Formula	Symmetry	System	Method	Remark	ΔEf [eV]
As₂Nb₅P₄Ta	P1	As(Nb)× (site 3 of 5), vs. pure elements, 48 atoms/cell	HSE06	doubtful: it includes the strain energy of another functional's geometry	4.53
Mg₄Pd₃	R3̄	V(Pd)×, supercell size: 28 atoms, chemical potential limit: Mg-rich	SOGGA	-	0.27
CrHO₂	Cc	Oᵢ×, vs. pure elements, 32 atoms/cell	vdW-DF-C09	doubtful: it includes the strain energy of another functional's geometry	2.50
AsNiZn	P4/nmm	Niᵢ×, vs. pure elements, 24 atoms/cell	OFR2	doubtful: it includes the strain energy of another functional's geometry	0.43
Ti6FeIn2	P-62m	neutral Ti vacancy (13-fold site), 27-atom cell, from the pure elements	SevenNet-0 (machine-learned potential)	-	1.27
InGaAlAs3	C2	neutral Ga-on-As antisite (next to 2 Al, 1 Ga and 1 In), 36-atom cell, from the pure elements	PBEsol+D3(BJ)	doubtful: it includes the strain energy of another functional's geometry	2.33
Si7C3Ge4	Cm	neutral Ge-on-Si antisite (site 3 of 7), 42-atom cell, from the pure elements	PET-MAD-S 1.6 (machine-learned potential)	-	0.33
GaIn₉Sn₂	P4/mmm	V(Sn)×, vs. pure elements, 24 atoms/cell	HSE06	doubtful: it includes the strain energy of another functional's geometry	0.12
La₂N₃Ru	Immm	V(N)× (next to 2 Ru), vs. pure elements, 30 atoms/cell	PBEsol	-	1.57
In₅Se₈	I4̄m2	V(Se)× (3-fold site), supercell size: 26 atoms, chemical potential limit: Se-rich	HSE06	doubtful: it includes the strain energy of another functional's geometry	-1.16
Ge₃Si₂	I4₁/amd	V(Ge)× (next to 4 Ge), supercell size: 30 atoms, chemical potential limit: Si-rich	rSCAN	doubtful: it includes the strain energy of another functional's geometry	3.05
Al₃In₅PSb₇	Pm	V(In)× (site 4 of 5), vs. pure elements, 32 atoms/cell	PET-OMAD-S+D3(BJ) (machine-learned potential)	-	2.35
K₈Na₃Tl₁₃	R3̄m	Kᵢ×, vs. pure elements, 24 atoms/cell	r2SCAN+SOC	doubtful: it includes the strain energy of another functional's geometry	0.91
RuPd7	Fm-3m	neutral Ru vacancy, 32-atom cell, Ru-rich	r2SCAN	doubtful	0.29
Ge₆Si₉Sn	Pm	Liᵢ×, vs. pure elements, 32 atoms/cell	r2SCAN+SOC	doubtful: it includes the strain energy of another functional's geometry	0.22
Au₃Ca₂Zn₆	P31m	V(Ca)×, vs. pure elements, 33 atoms/cell	SOGGA	doubtful: it includes the strain energy of another functional's geometry	3.45